Computed values

r²SCAN predicts that a Ga atom (bonded to 4 O; 2.89 Å from the defect) at an O vacancy holding one H (charge +1; as H on metal; the missing O was bonded to 2 In, 1 Ga and 1 Zn; nearest metals In at 2.0 Å, Zn at 2.2 Å, In at 2.8 Å, Ga at 3.3 Å and Ga at 3.5 Å) in melt-quenched amorphous InGaZnO4 (quench rate 270 K/ps) (remark: such values missed their lab check; a learned potential made the glass; includes a lasting rearrangement of the glass) has a ⁷¹Ga quadrupole coupling constant (C_Q) of 10.0 MHz and a quadrupole asymmetry parameter η of 0.64.

r²SCAN gives a Ga atom (bonded to 5 O; to 4 O without the defect; 3.67 Å from the defect) at an O vacancy (charge 0; the missing O was bonded to 3 Ga; nearest metals Ga at 1.6 Å, Ga at 1.6 Å, Ga at 1.9 Å, Ga at 3.4 Å and Ga at 3.5 Å) in amorphous-phase Ga2O3 (remark: such values missed their lab check; a learned potential made the glass) a ⁷¹Ga quadrupole coupling constant (C_Q) of -33.3 MHz and a quadrupole asymmetry parameter η of 0.67.